1. gas-phase reaction Se(vinyl)2 → Se(vinyl) + vinyl: ωB97M-V//PBE0-D3(BJ) (remark: not checked against measurements) bond dissociation enthalpy (BDE) at 298 K 297.0 kJ mol⁻¹, reaction Gibbs energy, ΔrG, at T = 298 K and p = 1 bar 246 kJ mol⁻¹, reaction Gibbs energy, ΔrG, at T = 500 K and p = 1 bar 210 kJ mol⁻¹, reaction Gibbs energy, ΔrG, at T = 700 K and p = 1 bar 175 kJ mol⁻¹
2. the gas-phase reaction TeBr → Te + Br: PBE0-D3(BJ) (remark: spin-orbit coupling is treated only roughly) bond dissociation enthalpy (BDE) at 298 K 229.2 kJ mol⁻¹, ΔS(298 K, 1 bar) for the reaction 94 J/(mol K)
3. gas-phase reaction Bi(iBu)Cl2 → BiCl2 + iBu: ωB97M(2)//PBE0-D3(BJ) (remark: not checked against measurements) bond dissociation enthalpy (BDE) at 298 K 213.0 kJ mol⁻¹
4. gas-phase reaction Si(nPr)(OMe)3 → Si(nPr)(OMe)2 + OMe: CCSD(T)//PBE0-D3(BJ) (remark: not checked against measurements) bond dissociation enthalpy (BDE) at 298 K 515.8 kJ mol⁻¹
5. gas-phase reaction SiH3(OH) → SiH2(OH) + H: PBE0-D3(BJ) bond dissociation enthalpy (BDE) at 298 K 366.7 kJ mol⁻¹, ΔS(298 K, 1 bar) for the reaction 121 J/(mol K)
6. gas-phase reaction W(CO)5(thf) → W(CO)5 + THF, thf: tetrahydrofuran: CCSD(T)//PBE0-D3(BJ) bond dissociation enthalpy (BDE) at 298 K 124.7 kJ mol⁻¹
7. the gas-phase reaction Si(NMe2)3(NEt2) → Si(NMe2)2(NEt2) + NMe2: ωB97M(2)//PBE0-D3(BJ) (remark: not checked against measurements) bond dissociation enthalpy (BDE) at 298 K 419.0 kJ mol⁻¹
8. gas-phase reaction Zr(NH2)(OMe)3 → Zr(NH2)(OMe)2 + OMe: ωB97M-V//PBE0-D3(BJ) (remark: not checked against measurements) bond dissociation enthalpy (BDE) at 298 K 464.5 kJ mol⁻¹, reaction Gibbs energy, ΔrG, at T = 298 K and p = 1 bar 414 kJ mol⁻¹, reaction Gibbs energy, ΔrG, at T = 500 K and p = 1 bar 376 kJ mol⁻¹, reaction Gibbs energy, ΔrG, at T = 700 K and p = 1 bar 337 kJ mol⁻¹